Simulation summary

With DFT-r2SCAN, we obtain for SnCd6S3Se4 in Cm (-2% equibiaxial strain in (001)) a V/N of 21.9 A^3/atom.
Calculations on Zr5Zn2Al in I4/mmm with DFT-r2SCAN yield a D(E) averaged from about 0.2 eV below to about 0.2 eV above EF of 0.823 states/eV per atom, a Voigt–Reuss–Hill shear modulus of 42.91 GPa, a VRH-averaged elastic modulus E of 113.1 GPa, a second-order elastic constant C11 of 151.9 GPa, a second-order elastic constant C12 of 70.56 GPa and a second-order elastic constant C13 of 91.25 GPa.
With LDA+U, we obtain for AlGaCu2S2Se2 in C2 an electron band mass of 0.14 m0.
Calculations on BiAgSrBa in F-43m with DFT-PBEsol yield a ΔHf of -0.64 eV atom⁻¹.
Calculations on InBi2 in P6/mmm (+1.6% uniaxial strain along [1-100]) with optB88-vdW yield a V/N of 33.4 A^3/atom.
With r2SCAN+D3(BJ)-ATM, we obtain for AgLi2NaI4 in Aem2 a harmonic average of the effective mass of holes over crystal directions of 1.149 m0 and an energy relative to the I-42m ordering of -1.522 meV per atom.
Calculations on NaHTe in P2_1/m with BEEF-vdW yield a lowest Γ-point phonon frequency excluding acoustic modes (imaginary reported as negative) of 48.75 cm⁻¹.
Calculations on Ag3KRb2Sb2 in R-3m (-2% equibiaxial strain in (10-10)) with evGW@r2SCAN yield a calculated smallest direct gap of 2.046 eV.
Calculations on MnK3Cl5 in I4/mcm with HISS yield a harmonic average of the effective mass of holes over crystal directions of 2.577 m0, a Voigt–Reuss–Hill shear modulus of 7.53 GPa, a VRH-averaged elastic modulus E of 19.16 GPa, a second-order elastic constant C11 of 20.87 GPa, a second-order elastic constant C12 of 7.88 GPa and a second-order elastic constant C13 of 11.53 GPa.
With DFT-HSE06, we obtain for C32H16B2Co2O8 in P-1 (uniaxially strained by +3.6% along [100], zero transverse strain) a calculated smallest direct gap of 2.744 eV.
Calculations on MoNbSi2C4 in P3m1 (20% unlike-species pairs, P3m1 ordering) with DFT-PBEsol yield a D(E) averaged from about 0.4 eV below to about 0.4 eV above EF of 0.422 states/eV per atom and an energy relative to the P3m1 ordering with 40% unlike pairs of -91.69 meV per atom.
With HLE17, we obtain for BaMn2O8 in P-3m1 (remark: doubtful) a harmonic average of the effective mass of holes over crystal directions of 4.004 m0.